1. beta-Si₃N₄ (0001) with 6.0 OH and 6.0 NH groups per nm², reaction OH* + Hacac → acac* + H2O (Hacac = acetylacetone (enol)), 1.50 nm² cell, gas at 10 Pa: transition-state theory on optB88-vdW//r2SCAN+rVV10 (remark: r2SCAN+rVV10 missed its lab check on sticking probabilities; the slab has a lower form) Arrhenius activation energy of the reaction from the adsorbed state at 250 °C 2.06 eV, log k (base 10, k in s⁻¹) for the surface reaction from the adsorbed state at 250 °C -8.3, log10(k_rev/s⁻¹) at 250 °C -3.5, base-10 logarithm of the reactive sticking coefficient, 250 °C -18.0
2. h-BN in P6₃/mmc, No. 194, v_B center, at the measured lattice, charge -3: r²SCAN Bader charge of one N atom 1.8 Å from the defect center -2.19 e, avg. Bader charge (2 N sites, 1.9 Å from defect center) -2.18 e, avg. Bader charge (4 B sites, 2.5 Å from defect center) 2.22 e, avg. Bader charge (2 B sites, 2.6 Å from defect center) 2.21 e, avg. Bader charge (3 N sites, 2.8 Å from defect center) -2.21 e, Bader charge of one B atom 2.8 Å from the defect center 2.24 e
3. parallel WS₂ bilayer at 50% of the in-plane displacement from AbA BcB to AbA CaC, sites lettered from the bottom, anions in capitals: rev-vdW-DF2 in Quantum ESPRESSO on VASP's geometries (remark: not checked against measurements; sensitive to the choice of valence shells) ΔE_tot w.r.t. AbA BcB stacking 14.90 meV per unit cell
4. InGaZnO₄ (amorphous, low density, 4.75 g/cm³), O atom (bonded to 1 In, 1 Ga and 1 Zn; 3.44 Å from the defect) at interstitial H (charge +1; as a hydroxyl; nearest metals Ga at 2.4 Å, In at 2.7 Å, Zn at 2.9 Å, In at 2.9 Å and Zn at 3.2 Å): HSE06 on r2SCAN geometries (remark: such values missed their lab check; a learned potential made the glass) nuclear quadrupole coupling constant C_Q of ¹⁷O 5.86 MHz